Calculated properties

Ge3Si3N8 (R-3m), +1.5% biaxial strain in the (0001) plane / DFT (PBE) / harmonic mean of the directional hole effective masses: 0.661 m_0 / average in-plane stress (σ_xx + σ_yy)/2 (tensile > 0): 9.394 GPa
Ca3S2Se (P-6m2) / DFT-LDA / harmonic mean of the directional hole effective masses: 0.664 m_0
AlGa4InN6 (Cm) / MS2 / harmonic mean of the directional hole effective masses: 0.489 m_0
LuRbTe2 (I4/mcm) / mBJ / harmonic mean of the directional hole effective masses: 1.136 m_0
AlSi2TaO8 (I-4m2) / revTPSS / harmonic mean of the directional hole effective masses: 1.931 m_0
ZrLi2TeO6 (R3) / PBE+rVV10L (remark: doubtful) / harmonic mean of the directional hole effective masses: 2.507 m_0
ordered Zr0.8Hf0.2O2 (Immm) / DFT (PBEsol) (remark: doubtful) / harmonic mean of the directional hole effective masses: 0.703 m_0
Cd5S3Se2 (R3m), +1.5% uniaxial strain along [0001], other dimensions held / PBE+D4 / harmonic mean of the directional hole effective masses: 0.264 m_0 / elastic strain energy: 1.603 meV atom⁻¹ / uniaxial stress (tension positive): 1.281 GPa
ordered Hf0.5Zr0.5S2 (P2/m), -1% biaxial strain in the (100) plane / DFT (PBE) / harmonic mean of the directional hole effective masses: 0.617 m_0
β-CdH2O2 / rev-vdW-DF2 / harmonic mean of the directional hole effective masses: 1.176 m_0
HfZrSe4 (P21/m), -1% uniaxial strain along [100] / r2SCAN meta-GGA (remark: doubtful) / harmonic mean of the directional hole effective masses: 0.535 m_0
Y2SiGeO7 (Cm) / DFT (PBEsol) / harmonic mean of the directional hole effective masses: 2.857 m_0
SnGeSi2O8 (Immm), at 9 GPa / DFT (PBEsol) / harmonic mean of the directional hole effective masses: 1.265 m_0
BiNa3SbCl9 (P3m1) / DFT (PBEsol) / harmonic mean of the directional hole effective masses: 0.690 m_0
ZnCdGe2O6 (R3) / DFT (PBEsol) (remark: doubtful) / harmonic mean of the directional hole effective masses: 2.590 m_0
24R-SiC, +2% biaxial strain in the (0001) plane / DFT (PBEsol) / harmonic mean of the directional hole effective masses: 0.512 m_0 / elastic strain energy: 14.60 meV atom⁻¹ / average in-plane stress (σ_xx + σ_yy)/2 (tensile > 0): 10.94 GPa; vs measured: unstrained SiC (6H, P63mc): hole mass 1 m_e (single overall value)